DFT results

With r2SCAN, we obtain for Rh₂SrZn (#166) a permittivity at 633 nm (ε1) of 1.6 and a permittivity at 633 nm (ε2) of 11.